Computed values

DD-RSH-CAM with spin-orbit coupling run on Ba3Al3N5 [P-1] finished: computed band gap = 3.27 eV